crystal, space group, functional, average distance d_avg from Sn to the 8 nearest atoms [Å], average distance d_avg from Si to the 8 nearest atoms [Å]
ordered SrAg2GaSn0.5Si0.5, C2, DFT (r2SCAN), 2.997, 2.873